Calculated properties

r²SCAN predicts that a neutral oxygen vacancy defect (Va_O) in Li3InV2O8 (P4332, no. 212) (O-rich) has an E_form of 4.9 eV.
r²SCAN predicts that a neutral copper vacancy defect (VCu) in CuMg2InTe4 (I-42m, no. 121) (Cu-rich) has an E_form of 0.7 eV.
r²SCAN gives a neutral nitrogen vacancy defect (VN) in CaGd3N4 (Pm-3m, no. 221) (N-rich) an E_form of -0.3 eV.
r²SCAN gives a neutral nitrogen vacancy defect (VN) in Mn4ScN5 (I4/m, no. 87) (N-rich) an E_form of 1.1 eV.
r²SCAN predicts that a neutral oxygen vacancy defect (VO) in Li2MgHfO4 (P2/c, no. 13) (O-rich) has an E_form of 7.2 eV.
r²SCAN predicts that a neutral selenium vacancy defect (VSe) in Ca4As2Se (I-42d, no. 122) (Se-rich) has an E_form of 4.9 eV.
r²SCAN predicts that a neutral platinum vacancy defect (VPt) in PaPt8 (I4/mmm, no. 139) (Pt-rich) has an E_form of 0.7 eV.
r2SCAN+rVV10 gives a neutral tellurium vacancy defect (VTe) in Ag2HgGeTeS3 (Cm, no. 8) (Te-rich) an E_form of 1.4 eV.
r²SCAN predicts that a neutral O vacancy in BiAlO3 (R-3) (O-rich) has an E_form of 4.4 eV.
r2SCAN+rVV10 predicts that a neutral lead vacancy defect (VPb) in Pb6Y2HfSn2Te13 (P-1, no. 2) (Pb-rich) has an E_form of 1.6 eV.
r2SCAN+rVV10 predicts that a neutral tellurium vacancy defect (VTe) in NaBaSr2GaSbAsTe2 (P21/c, no. 14) (Te-rich) has an E_form of 4.5 eV.
r²SCAN predicts that a neutral Pd vacancy in RhPdIn2 (Fm-3m) (Pd-rich) has an E_form of 0.6 eV.
r²SCAN gives a neutral N vacancy in CoMn3MoN5 (P63mc) (N-rich) an E_form of 0.2 eV.
r²SCAN gives a neutral yttrium vacancy defect (VY) in NaY7Ag2Si6As4 (R3m, no. 160) (Y-rich) an E_form of 4.6 eV.
r2SCAN+U predicts that a neutral oxygen vacancy defect (VO) in 3R-silver iron oxide (O-rich) has an E_form of 3.9 eV.
r²SCAN gives a neutral selenium vacancy defect (VSe) in Li2SrSiSe4 (I-42m, no. 121) (Se-rich) an E_form of 3.0 eV.